Calculated properties

Ba2BiInO6 in Fm-3m, #225 was studied in r2SCAN, where its shear modulus equals 80 GPa and its elastic modulus (E) equals 200 GPa. Ba2ThGeO6 in Fm-3m, #225 was studied in r2SCAN, where its shear modulus equals 70 GPa and its elastic modulus (E) equals 182 GPa. Within PBEsol, Ti3Nb2Mn6Al in P-3m1, #164 is found to have a shear modulus of 80 GPa and an elastic modulus (E) of 213 GPa. Within r2SCAN, Ba3B19O7 in C2, #5 is found to have a shear modulus of 129 GPa and an elastic modulus (E) of 301 GPa. MoCr3H4 in P63/mmc, #194 was studied in r2SCAN, where its shear modulus equals 101 GPa and its elastic modulus (E) equals 238 GPa. FeCo4Ga in C2/m, #12 was studied in r2SCAN, where its shear modulus equals 86 GPa and its elastic modulus (E) equals 223 GPa. NiAs-type MgS in P63/mmc was studied in r2SCAN, where its shear modulus equals 49 GPa and its elastic modulus (E) equals 121 GPa. Within r2SCAN+U, LiCrHB2O6 in C2/c is found to have a shear modulus of 93 GPa and an elastic modulus (E) of 234 GPa. Within r2SCAN+rVV10, Bi2Mg10Te7 in C2, #5 is found to have a shear modulus of 14 GPa and an elastic modulus (E) of 37 GPa. Within r2SCAN, Cu2ZnO4 in P2/c, #13 is found to have a shear modulus of 33 GPa and an elastic modulus (E) of 86 GPa. CaZn3Fe8O16 in I-42d, #122 was studied in r2SCAN+U, where its shear modulus equals 62 GPa and its elastic modulus (E) equals 167 GPa. Lu3Mn2Si3 in Cmcm, #63 was studied in r2SCAN, where its shear modulus equals 73.6 GPa and its elastic modulus (E) equals 175 GPa. Ba3PdSe4 in Pmmm, #47 was studied in r2SCAN+rVV10, where its shear modulus equals 24 GPa and its elastic modulus (E) equals 62 GPa. Within r2SCAN, V3Mn3Fe4Si2C2 in F-43m, #216 is found to have a shear modulus of 111 GPa and an elastic modulus (E) of 274 GPa. MgCo6P4 in P-6m2, #187 was studied in r2SCAN, where its shear modulus equals 101 GPa and its elastic modulus (E) equals 261 GPa. GeV2O6 in P42/mnm, #136 was studied in r2SCAN, where its shear modulus equals 139 GPa and its elastic modulus (E) equals 353 GPa. Within r2SCAN, Ti4Cd3B6 in P-6m2, #187 is found to have a shear modulus of 107.3 GPa and an elastic modulus (E) of 260 GPa. Within r2SCAN+U, BiFeO3 in Pc is found to have a shear modulus of 47 GPa and an elastic modulus (E) of 118 GPa. Zr2TaSe in P4/nmm was studied in r2SCAN, where its shear modulus equals 41 GPa and its elastic modulus (E) equals 100 GPa. Fe3Pd in Pm-3n, #223 was studied in r2SCAN, where its shear modulus equals 81 GPa and its elastic modulus (E) equals 210 GPa. Within r2SCAN+U, NaMnAlO3 in R3m is found to have a shear modulus of 68 GPa and an elastic modulus (E) of 173 GPa. Within r2SCAN+U+rVV10, CuCoGeO4 in Imma, #74 is found to have a shear modulus of 70 GPa and an elastic modulus (E) of 186 GPa. Within r2SCAN+rVV10, Zn3In4Te9 in C2, #5 is found to have a shear modulus of 18 GPa and an elastic modulus (E) of 45 GPa. Within PBEsol, Li2VMo3N6 in Cm, #8 is found to have a shear modulus of 180 GPa and an elastic modulus (E) of 437 GPa. YNiAuZn3 in R3m, #160 was studied in r2SCAN, where its shear modulus equals 55.1 GPa and its elastic modulus (E) equals 143 GPa. Within r2SCAN, In2Cr2O7 in Cc, #9 is found to have a shear modulus of 69 GPa and an elastic modulus (E) of 184 GPa. Co3Al in P4/mmm, #123 was studied in r2SCAN, where its shear modulus equals 110 GPa and its elastic modulus (E) equals 275 GPa. BaVO3 in I4/mcm, #140 was studied in r2SCAN+U, where its shear modulus equals 109 GPa and its elastic modulus (E) equals 266 GPa. MnTa19Nb4S16 in Pm, #6 was studied in LDA, where its shear modulus equals 74 GPa and its elastic modulus (E) equals 189 GPa. Within r2SCAN, Ni2SnO4 in Fd-3m, #227 is found to have a shear modulus of 58 GPa and an elastic modulus (E) of 157 GPa. AgZn2AlO4 in I-42m, #121 was studied in r2SCAN, where its shear modulus equals 33 GPa and its elastic modulus (E) equals 92 GPa. Fe3VN4 in P-43m was studied in PBEsol, where its shear modulus equals 38 GPa and its elastic modulus (E) equals 110 GPa.